DFT results

With r2SCAN on HSE06 geometries, we obtain for Cu(i)-Mg(Hf) in monoclinic hafnium oxide (P21/c) (charge +2, spin 1/2, about C1 symmetry, nucleus: O with 3 Hf at 2.05 to 2.14 Å, 2.64 Å from the atom with the most spin) (remark: in a test radical the isotropic part was over 25% off the all-electron value) an isotropic hyperfine parameter a for ¹⁷O of -18.0 MHz and an A_dip(¹⁷O) (A∥ = A_iso + 2A_dip) of -18.6 MHz. Calculations on N on O's site next to Nb on Zr's site in monoclinic ZrO2 (P21/c) (charge +1, spin 1/2, on the O site with 3 Zr at a mean 2.09 Å, about C1 symmetry, nucleus: O with 3 Zr at 2.19 to 2.28 Å and 1 Nb at 2.23 Å, 2.85 Å from the atom with the most spin) with HSE06 (remark: this charge is never the stable one) yield an isotropic hyperfine parameter a for ¹⁷O of -8.80 MHz, an A_dip(¹⁷O) (A∥ = A_iso + 2A_dip) of -3.95 MHz, a ¹⁷O nuclear quadrupole coupling e²Qq/h of -1.78 MHz, a quadrupolar asymmetry parameter η_Q of 0.48, a net unpaired spin inside the atomic Voronoi polyhedron of 0.023 electrons and a site-projected net spin of s character (PAW sphere) of 0.001 electrons. With HSE06, we obtain for F(O)-Cl(O) in sapphire (alumina) (charge +1, spin 1/2, about C1 symmetry, nucleus: O with 4 Al at 1.83 to 2.04 Å, 2.04 Å from the atom with the most spin) (remark: this charge is never the stable one) an isotropic hyperfine parameter a for ¹⁷O of -131 MHz, an A_dip(¹⁷O) (A∥ = A_iso + 2A_dip) of -10.6 MHz, a ¹⁷O nuclear quadrupole coupling e²Qq/h of 3.10 MHz, a quadrupolar asymmetry parameter η_Q of 0.44, a net unpaired spin inside the atomic Voronoi polyhedron of 0.086 electrons and a site-projected net spin of s character (PAW sphere) of 0.014 electrons.